| formula | space group | case | theory | electron work function [eV] |
|---|---|---|---|---|
| ZrPd6Bi | P4/mmm | (112) face | r²SCAN+rVV10 | 4.68 |